Task: estimate the AM05 result for Ba2ScTaO6 in P4/mmm.
Answer: hole mass (harmonic mean over directions) 1.562 m_e, shear modulus (Hill average) 104.5 GPa, Young's modulus (Hill average) 257.3 GPa, elastic constant C11 333.0 GPa and elastic constant C12 87.94 GPa

Q: What does LDA give for Na2ZnHfO4 in C2/m (remark: doubtful)?
A: The hole mass (harmonic mean over directions) is 1.262 m_e.

Task: estimate the PBEsol result for Zr2TiSiO8 in Cmmm (-3% uniaxial strain along [100], other dimensions held).
Answer: hole mass (harmonic mean over directions) 1.876 m_e

Q: What does PBEsol+D3(BJ) give for HgZn5S6 in Pm?
A: The hole mass (harmonic mean over directions) is 0.365 m_e.

Q: What does PBE give for YGaAl2O6 in R32 (remark: doubtful)?
A: The hole mass (harmonic mean over directions) is 0.813 m_e.

Task: estimate the r2SCAN result for Ba2GaPO6 in Pmm2 (remark: doubtful).
Answer: hole mass (harmonic mean over directions) 2.683 m_e

Q: What does GLLB-SC give for cubic perovskite CaSnO3 (under 1.5 GPa) (remark: doubtful)?
A: The hole mass (harmonic mean over directions) is 1.298 m_e.

Q: What does LDA give for SnSi5C4Ge2 in R3?
A: The hole mass (harmonic mean over directions) is 0.410 m_e.